Calculated properties

formula	case	functional	remark	Bader charge of the reacting Mg atom at the transition state [e]	Bader charge of the reacting O atom at the transition state [e]	Bader charge of the reacting Si atom at the transition state [e]	Bader charge of the reacting F atom at the transition state [e]
bare MgO(100)	ligand transfer O* + SiF4 → O-SiF3* + F*, which hands F to a top Mg atom (originally bonded to 5 O), 1.41 nm² cell	r2SCAN+rVV10	the saddle covers only a later part of the step; the saddle may be that of another motion	1.76	-1.73	3.36	-0.91